First-principles data

PBEsol run on YMn3Al4O12 (space group Im-3), Pb substituting for Mn, 1 in 6 (remark: not the ground state) finished: maximum site-projected spin moment = 3.659 Bohr magnetons
HISS run on TlFeBr3 (space group Pnma), (010) surface, 3.8 Å film finished: maximum site-projected spin moment = 3.606 Bohr magnetons
HSE06 run on TlCdCrCl6 (space group P312) finished: maximum site-projected spin moment = 2.887 Bohr magnetons
HSE06 run on cubic NbIrCo4 (space group F-43m), neutral N_{i} defect, 24-atom cell finished: maximum site-projected spin moment = 2.191 Bohr magnetons
LDA run on cubic iron(0 0 1) surface (space group Fm-3m), 6.8 Å film (remark: doubtful) finished: maximum site-projected spin moment = 2.510 Bohr magnetons
HSE06 run on monoclinic lanthanum yttrium sulfide (space group P2_1/m), P_{S} defect (5-fold site), 1 in 24 (remark: doubtful) finished: maximum site-projected spin moment = 0.531 Bohr magnetons
r2SCAN run on TlNiO3 (space group Pnma), (001) surface, 5.2 Å film finished: maximum site-projected spin moment = 0.856 Bohr magnetons
r2SCAN+D3(BJ) run on rhombohedral chromium silicon telluride (space group R-3), 2D form, 2 layers finished: maximum site-projected spin moment = 3.320 Bohr magnetons
r2SCAN run on Mg5MnS6 (space group C2/m), Bi substituting for Mn, 1 in 4 finished: maximum site-projected spin moment = 4.495 Bohr magnetons
PBEsol+U run on rhombohedral CoSnF6 (space group R-3) finished: maximum site-projected spin moment = 2.798 Bohr magnetons
SCAN+rVV10 run on CsCrVCl6 (space group P312) finished: maximum site-projected spin moment = 3.014 Bohr magnetons
HSE06 run on triclinic CrGe2F6 (space group P-1) finished: maximum site-projected spin moment = 3.753 Bohr magnetons